{"compound": "[Ru(C2O4)(H2O)4]+ in water", "system": "octahedral, doublet, ligand bound by 2 carboxyl O; ligand, in any protonation state: oxalate", "method": "ωB97M-V/SMD//B3LYP-D4 with no outer waters", "IAO charge on Ru [e]": 1.41, "intrinsic atomic orbital charge on the oxalate ligand [e]": -1.31, "mean IAO partial charge on the H₂O ligands [e]": 0.23, "IAO charge on the most positive H [e]": 0.454, "integrated spin density on Ru": 0.94}
{"compound": "aqueous [Ru(OH)4(H2O)2]⁻", "system": "octahedral, doublet", "method": "ωB97M-V/SMD//B3LYP-D4 with no outer waters", "IAO charge on Ru [e]": 1.29, "average intrinsic atomic orbital (IAO) charge per OH ligand [e]": -0.64, "mean IAO partial charge on the H₂O ligands [e]": 0.13, "IAO charge on the most positive H [e]": 0.429, "integrated spin density on Ru": 0.87}
{"compound": "[Ru(C7H4O3)(H2O)4]+ in water", "system": "octahedral, doublet, ligand bound by 1 carboxyl O and 1 phenolic O; ligand, in any protonation state: salicylate", "method": "ωB97M-V/SMD//B3LYP-D4 with no outer waters", "IAO charge on Ru [e]": 1.35, "intrinsic atomic orbital charge on the salicylate ligand [e]": -1.17, "mean IAO partial charge on the H₂O ligands [e]": 0.20, "IAO charge on the most positive H [e]": 0.446, "integrated spin density on Ru": 0.86}
{"compound": "[RuF3(OH)2(H2O)]²⁻(aq)", "system": "geometry: octahedral, multiplicity: 2", "method": "ωB97M-V/SMD//B3LYP-D4 with no outer waters", "IAO charge on Ru [e]": 1.41, "mean IAO charge of the coordinated fluorine atoms [e]": -0.77, "OH2 ligand group charge from intrinsic atomic orbital analysis [e]": 0.15, "average intrinsic atomic orbital (IAO) charge per OH ligand [e]": -0.63, "IAO charge on the most positive H [e]": 0.432, "integrated spin density on Ru": 0.88}
{"compound": "aqueous [Ru(NO3)3(H2O)3]", "system": "octahedral, doublet, ligand bound by 3 O; ligand, in any protonation state: nitrate", "method": "ωB97M-V/SMD//B3LYP-D4 with no outer waters", "IAO charge on Ru [e]": 1.37, "mean IAO partial charge per coordinated NO3 [e]": -0.65, "mean IAO partial charge on the H₂O ligands [e]": 0.19, "IAO charge on the most positive H [e]": 0.454, "integrated spin density on Ru": 0.90}
{"compound": "[Ru(NH2OH)2(OH)(H2O)3]²⁺ in aqueous solution", "system": "octahedral, doublet, ligand bound by 2 amine N, protonated at O on N ×2; ligand, in any protonation state: hydroxylamine", "method": "ωB97M-V/SMD//B3LYP-D4 with no outer waters", "IAO charge on Ru [e]": 1.26, "mean IAO partial charge per coordinated NH2OH [e]": 0.30, "mean IAO partial charge on the H₂O ligands [e]": 0.19, "sum of IAO atomic charges over the OH ligand [e]": -0.43, "IAO charge on the most positive H [e]": 0.447, "integrated spin density on Ru": 0.87}
{"compound": "[Ru(C2H8N2)2(H2O)2]3+ in water", "system": "octahedral, doublet, ligand bound by 4 amine N; ligand, in any protonation state: ethylenediamine", "method": "ωB97M-V/SMD//B3LYP-D4 with no outer waters", "IAO charge on Ru [e]": 1.24, "mean intrinsic atomic orbital charge per ethylenediamine ligand [e]": 0.66, "mean IAO partial charge on the H₂O ligands [e]": 0.21, "IAO charge on the most positive H [e]": 0.451, "integrated spin density on Ru": 1.00}
{"compound": "neutral complex [RuF6(H2O)] in water", "system": "pentagonal bipyramidal, triplet", "method": "ωB97M-V/SMD//B3LYP-D4 with no outer waters", "IAO charge on Ru [e]": 2.26, "mean IAO charge of the coordinated fluorine atoms [e]": -0.44, "OH2 ligand group charge from intrinsic atomic orbital analysis [e]": 0.35, "IAO charge on the most positive H [e]": 0.470, "integrated spin density on Ru": 1.51}
{"compound": "[Ru(NH3)4(OH)(H2O)]+ in water", "system": "octahedral, spin multiplicity 1", "method": "ωB97M-V/SMD//B3LYP-D4 with no outer waters", "IAO charge on Ru [e]": 0.75, "⟨q_IAO(NH3)⟩ per ligand [e]": 0.22, "sum of IAO atomic charges over the OH ligand [e]": -0.67, "OH2 ligand group charge from intrinsic atomic orbital analysis [e]": 0.04, "IAO charge on the most positive H [e]": 0.416}